HSE gives MnPtFe4 (Cmmm) a net moment of 2.78 μB per atom.
vdW-DF2 gives PbNiC2O6 (R-3m) (at 7.5 GPa) a net moment of 0.20 μB per atom.
GGA-PBEsol gives CmPt2 (Fd-3m) a net moment of 2.31 μB per atom.
r²SCAN predicts that Ti2Ir2CoCuAl2 (P-4m2) (spins 120° spiral) has a net moment of 0.00 μB per atom.
HSE predicts that ErOF (R-3m) (+2% biaxial strain in the (0001) plane) has a net moment of 1.00 μB per atom.
r²SCAN predicts that Pd2Ni (I4/mmm) (spins alternating (001) planes) has a net moment of 0.00 μB per atom.
HSE gives PdFeOTe (Pmmn) (spins up-up-down-down) a net moment of 0.00 μB per atom.
optB88-vdW predicts that TiPt3SiGe (P-6m2) (remark: doubtful: the smearing may have much effect on the result) has a net moment of 0.00 μB per atom.
r²SCAN gives Co3CuNi4 (Cm) (+3% biaxial strain in the (001) plane) a net moment of 1.07 μB per atom.
r²SCAN predicts that Co3Ge2S2 (R-3m) (+6.75% shear strain between [0001] and [1-100]) has a net moment of 0.14 μB per atom.
vdW-DF-C09 predicts that Ti2Mn2VFeAl2 (P-4m2) (remark: doubtful) has a net moment of 0.68 μB per atom.
HSE gives Mn2PbAl (P4/mmm) (remark: doubtful: the cells may differ in a second way, such as a distortion that only some of them made, so their differences needn't come from the stated change) a net moment of 1.95 μB per atom.